{"formula": "GaLa2Si2", "sg": "Immm", "xc": "DFT-r2SCAN", "interband imaginary permittivity ε″ at 3 eV": 15, "interband imaginary permittivity ε″ at 5 eV": 9.2}
{"formula": "Br6CeCs2In", "sg": "Pmmn", "xc": "r2SCAN+U", "fully spin-polarised energy range at the top of the valence band [eV]": 0.24, "opposite-spin CBM relative to the overall CBM [eV]": 0.87}